When substitutional As on the Te site (As_Te) in ordered MoSe₁.₅Te₀.₅ (space group P3m1) (1 in 4) is calculated with PBE+D3(BJ) (remark: doubtful: the moment doesn't fit the electron count, so bands are partly filled on this k-mesh), the net spin magnetization integrated over the cell is 0.727 μB and the highest spin magnetic moment among all atomic sites is 0.103 μB.

When substitutional Zn on the Ni site (Zn_Ni) in NiSi (space group Pmmn) (1 in 16) is calculated with r2SCAN, the substitutional energy is 2.4 eV.

We ran PBE+D4 on Cd₃F₂Br₄ (space group I4/mmm) and found that its electron effective mass is 0.26 m0.

We ran r2SCAN+rVV10 on the L21 MnCo₂Si(110) surface (3.9 Å film) and found that its net magnetization is 1.5 μ_B/atom.

When In₂Te₃ (space group Imm2) is calculated with LDA, the E_f is -0.2 eV atom⁻¹. Experimentally, In2Te3 (F-43m) has a formation enthalpy of -47 kcal/mol (298 K).

When the CuInO₂(112̄0) surface (space group R3m) (3.5 Å film) is calculated with PBE, the electron affinity (EA) is 4.3 eV.

We ran r2SCAN on ordered Hf₀.₇₅Zr₀.₂₅Ge₀.₅Si₁.₅ (space group C2) (remark: doubtful: it includes the strain energy of another functional's geometry) and found that its alloy formation enthalpy from the C2 parent compounds Hf₂GeSi₃ and Zr₂GeSi₃ is 0.415 meV atom⁻¹.

When substitutional Al on the Si site (Al_Si) in TiPtSi (space group Pnma) (1 in 8) is calculated with PBEsol, the unit-cell parameter a is 6.309 Å, the unit-cell edge length b is 3.789 Å, the lattice constant c is 7.354 Å, the ⟨dNN⟩ (dopant site, 9-fold coordination) is 2.608 Å and the lattice volume change on a per-atom basis is 0.765 %.

We ran LDA on a neutral N-site vacancy (V_N) (site 2 of 2) in a sheet of Ti₂N₂FBr (24-atom cell) (remark: doubtful) and found that its vacuum work function is 5.8 eV.

We ran PBE on CuAl₃ (space group P3̄m1) and found that its near-Fermi-level density of states (DOS, window half-width ≈ 0.2 eV) is 0.329 states/eV per atom.

When the ordered Hg₀.₅Zn₀.₅Te(112̄0) surface (space group R3m) (8.9 Å film) is calculated with MACE-MPA-0 (machine-learned potential), the surface energy σ is 0.1 J m⁻².

When Pb substituting for Ga (site 3 of 4) in Ga6P5As (space group R3) (1 in 12) is calculated with PBEsol (remark: doubtful), the net spin magnetization integrated over the cell is 0.000 μB and the highest spin magnetic moment among all atomic sites is 0.000 μB.